formula; space group; method; Fermi-level DOS including spin-orbit effects [per eV per atom]
ZrRuIrSn; I-4m2; r²SCAN; 0.26